DFT results

GeSe₂ (space group No. 122), Li substitutional on Ge, 1 out of 10 / DFT (r2SCAN) / substitution energy E_sub: 1.69 eV
Ti2Mo2C3 (space group R-3m), B substituting for C (next to 6 Ti), 1 in 12 / DFT (r2SCAN) / substitution energy E_sub: 1.35 eV
SnGeTe₃, Al substitutional on Ge in a sheet, 1 out of 6 / r2SCAN+SOC (remark: doubtful: it includes the strain energy of another functional's geometry) / substitution energy E_sub: -0.68 eV
LaCoIn₅ (space group No. 123), Y substitutional on La, 1 out of 4 / PET-OMAD-S (machine-learned potential) / substitution energy E_sub: 0.01 eV
MnAl6 (space group Cmcm), Pt substituting for Mn, 1 in 6 / DFT (r2SCAN) / substitution energy E_sub: -1.65 eV
Sc₃Rh (space group No. 62), Ti substitutional on Sc (12-fold site), 1 out of 24 / r2SCAN+rVV10 / substitution energy E_sub: 0.56 eV
Sr-åkermanite (Sr2MgSi2O7) (space group P-421m), Lu substituting for Sr, 1 in 8 / PBEsol+D3(BJ) (remark: doubtful: it includes the strain energy of another functional's geometry) / substitution energy E_sub: 2.05 eV
Ca₂CoC₂N₂ (space group No. 15), Cu substitutional on Co, 1 out of 4 / hybrid DFT (HSE06) (remark: doubtful: it includes the strain energy of another functional's geometry) / substitution energy E_sub: 1.16 eV
HfSe₃ (space group No. 11), Rh substitutional on Se (site 1 of 3), 1 out of 24 / r2SCAN+D3(BJ)-ATM (remark: doubtful: it includes the strain energy of another functional's geometry) / substitution energy E_sub: 1.74 eV
SrCu₂O₃ (space group No. 65), Ni substitutional on Cu, 1 out of 12 / DFT (PBEsol) (remark: doubtful) / substitution energy E_sub: -0.16 eV
In₃Ga₃As₂Sb₄ (space group No. 25), Zn substitutional on Ga (site 1 of 3), 1 out of 6 / hybrid DFT (HSE06) (remark: doubtful: it includes the strain energy of another functional's geometry) / substitution energy E_sub: 0.60 eV
rhombohedral BaTiO3 (space group R3m), Cd substituting for Ti, 1 in 7 / DFT (r2SCAN) / substitution energy E_sub: 9.87 eV
RuRhCoAl₃ (space group No. 99), Ge substitutional on Al (next to 4 Rh and 4 Ru), 1 out of 12 / optB88-vdW (remark: doubtful: it includes the strain energy of another functional's geometry) / substitution energy E_sub: 1.40 eV
chalcopyrite CuBSe2 (space group I-42d), Bi substituting for Cu, 1 in 10 / DFT (r2SCAN) / substitution energy E_sub: 4.41 eV
La6P5S (space group C2/m), Y substituting for La (site 2 of 2), 1 in 18 / DFT (PBEsol) / substitution energy E_sub: -0.02 eV
GaSe (space group No. 187), Li substitutional on Se (site 1 of 2), 1 out of 16 / r2SCAN+D3(BJ) (remark: doubtful) / substitution energy E_sub: 2.36 eV